crystal & case & functional & remark & result \\
\hline
(101) face of alpha-cristobalite SiO2 carrying 4.9 hydroxyls per square nanometre as single silanols & O atom (in C9H24N3O3Zr; bonded to 2 O) of the adsorbed product of the step O-Zr(NEtMe)3* + O3 → O-Zr(NEtMe)2(NMeCHMe-OOOH)* (earlier: Zr(NEtMe)4 binds at O-H and loses NEtMe as HNEtMe), coverage 0.61 per nm² & r²SCAN on r²SCAN+rVV10 geometries & the product may have lower forms & ground-state Bader charge of O -0.06 e \\
amorphous In-Ga-Zn oxide (In:Ga:Zn = 3:2:1) & In atom (bonded to 5 O and 1 H; to 6 O without the defect; 2.01 Å from the defect) at an O vacancy holding one H (charge -1; as H on metal; the missing O was bonded to 3 In; nearest metals In at 1.9 Å, In at 2.0 Å, In at 2.4 Å, In at 3.0 Å and Ga at 3.5 Å) & HSE06 on r²SCAN geometries & such values missed their lab check, which had only other elements; a learned potential made the glass; metals trap two of the electrons, and in HSE06 such forms are almost never as stable as charge +1 & ¹¹⁵In quadrupolar coupling constant C_Q 264 MHz \\